Simulation summary

formula  symmetry  functional  result
chromium vanadium tungsten oxide CrVW2O8  Cmmm  r2SCAN+U  magnetic polarization J 0.63 T
Y-Ni-Ag compound Y4NiAg3  P4/mmm  DFT-r2SCAN  principal component of the electric field gradient at the nickel site 0.47 ×10²¹ V/m²; EFG asymmetry parameter η at the Ni site 0.00; modulus of the nickel nuclear quadrupole coupling e²Qq/h 1.86 MHz; highest Ni NQR frequency 0.930 MHz
Ba3SrAs3  P213  r2SCAN+rVV10  Ba 5d partial density of states at the Fermi level per eV per Ba atom 0.32; Sr 4d partial density of states at the Fermi level per eV per Sr atom 0.38; As 4s partial density of states at the Fermi level per eV per As atom 0.008; As 4p partial density of states at the Fermi level per eV per As atom 1.98
Sr2Al2Si3  C2/m  DFT-r2SCAN  absorption cross section per unit volume of a small sphere in water from 400 to 700 nm 9.6 μm²/μm³; absorption cross section per unit volume of a small sphere in water from 700 to 1350 nm 4.0 μm²/μm³
Ti-Pt-Al compound TiPtAl  P6_3/mmc  DFT-r2SCAN  calculated SOC-corrected band gap 0.00 eV
Zr-Ta compound ZrTa  P4/nmm  DFT-r2SCAN  bulk elastic modulus 123 GPa
Ta-Nb-Au compound TaNbAu  P2_1/m  DFT-r2SCAN  C44 79.4 GPa; C55 61.4 GPa; C66 46.1 GPa; C15 0.3 GPa; C25 16.5 GPa; C35 -17.6 GPa
ordered Cr2Se1.5S1.5  R3  DFT-r2SCAN  effective mass of conduction electrons within the a–b plane 3.1 m_0; m_e*[001] 1.4 m_0